According to HSE06 ΔSCF on r2SCAN geometries, an O atom (neighbours In at 2.08 Å (which has 4 O), In at 2.22 Å (6 O), In at 2.25 Å (6 O), In at 2.31 Å (5 O)) in a-In-Zn-O (cation ratio In:Zn = 2:1) (defect-free, quenched sample 8) (remark: not checked against measurements; a learned potential made the glass) has a core-level O 1s binding-energy shift (relative to its element's mean in the defect-free film) of 0.19 eV.
At the r2SCAN ΔSCF on HSE06 geometries level, an O atom (bonded to 1 O at 1.47 Å and 2 Hf at 2.16 to 2.20 Å; bonded to the added O; 0.1 Å into the amorphous HfO2 from the interface) at interstitial O (charge 0; 0.4 Å into the amorphous In3GaZn2O8 from the interface) in a stack of amorphous HfO$_2$/amorphous In$_3$GaZn$_2$O$_8$ heterostructure (remark: atoms' shifts narrowly missed their lab check; one small model of the interface) shows a core-level O 1s binding-energy shift (relative to the mean line inside the amorphous HfO2 without the defect) of 2.27 eV.